First-principles data

With r2SCAN+rVV10, we obtain for a free-standing (210) film of 26 cation layers cut from rock salt (Fm-3m) MgO (bare) (remark: not checked against measurements) a ⟨d_bond⟩ in cation layer 7 from the surface (both faces averaged) of 2.096 Å, a ⟨d_bond⟩ in cation layer 8 from the surface (both faces averaged) of 2.094 Å, a ⟨d_bond⟩ in cation layer 9 from the surface (both faces averaged) of 2.093 Å, a ⟨d_bond⟩ in cation layer 10 from the surface (both faces averaged) of 2.094 Å, a ⟨d_bond⟩ in cation layer 11 from the surface (both faces averaged) of 2.094 Å and a ⟨d_bond⟩ in cation layer 12 from the surface (both faces averaged) of 2.093 Å.
Calculations on a free-standing (100) film of 12 cation layers cut from tetragonal (P42/nmc) HfO2 (indexed on a 3.6 × 3.6 × 5.2 Å cell, bare) with r2SCAN+rVV10 (remark: not checked against measurements; it may have no barrier to the lower form; only metastable) yield a layer-averaged bond length for cation layer 7 (layer 1 at the face with the higher vacuum level) of 2.143 Å, a layer-averaged bond length for cation layer 8 (layer 1 at the face with the higher vacuum level) of 2.118 Å, a layer-averaged bond length for cation layer 9 (layer 1 at the face with the higher vacuum level) of 2.132 Å, a layer-averaged bond length for cation layer 10 (layer 1 at the face with the higher vacuum level) of 2.103 Å, a layer-averaged bond length for cation layer 11 (layer 1 at the face with the higher vacuum level) of 2.129 Å and a layer-averaged bond length for cation layer 12 (layer 1 at the face with the higher vacuum level) of 2.102 Å.
Calculations on a vacuum-separated Hf0.5Zr0.5O2 (011) slab containing 8 cation planes and constructed from the non-centrosymmetric orthorhombic structure (space group Pca2_1) (polar axis: c, ordering: alternate Hf and Zr planes, adsorbate loading per face: 3 H2O per 37 Å²) with r2SCAN+rVV10 (remark: not checked against measurements) yield a layer-averaged bond length for cation layer 7 (layer 1 at the positive polar face) of 2.127 Å and a layer-averaged bond length for cation layer 8 (layer 1 at the positive polar face) of 2.121 Å.
With r2SCAN+rVV10, we obtain for a vacuum-separated ZrO2 (011) slab containing 8 cation planes and constructed from the non-centrosymmetric orthorhombic structure (space group Pca2_1) (P along c, 1 F⁻ added to the P+ surface and 1 H⁺ to the P− surface per 38 Å²) (remark: not checked against measurements) a layer-averaged bond length for cation layer 7 (layer 1 at the positive polar face) of 2.154 Å and a layer-averaged bond length for cation layer 8 (layer 1 at the positive polar face) of 2.095 Å.